[HSE06] rock-salt MgO, Cu substituting for Mg, charge +1, spin 1, about Oh symmetry, nucleus: Mg with 6 O at 2.07 to 2.21 Å, 4.24 Å from the atom with the most spin, mean of 6 alike (remark: the isotropic part lacks core polarization): principal ²⁵Mg hyperfine value (smallest in size) = -0.17 MHz, principal ²⁵Mg hyperfine value (middle in size) = -0.17 MHz, principal ²⁵Mg hyperfine value (largest in size) = -0.74 MHz